A C atom (in a molecule with no bond to the surface; bonded to 3 H and N; one of 2 alike) of intact adsorbed HNMe2 on a-SiO2 with OH coverage of 4.1 nm⁻² (θ = 0.69 nm⁻²) was studied in r2SCAN ΔSCF on r2SCAN+rVV10 geometries (remark: not checked against measurements; one small patch, and a learned potential made the glass; the surface is metastable, as it has a lower form; at best metastable, as a reacted form is lower), where its core-level C 1s binding-energy shift (relative to C bonded to 3 H and N in gaseous HNMe2) equals 0.05 eV, its initial-state part of the C 1s shift (relative to C bonded to 3 H and N in gaseous HNMe2) equals 0.87 eV and its final-state (screening) part of the C 1s shift (relative to C bonded to 3 H and N in gaseous HNMe2) equals -0.82 eV.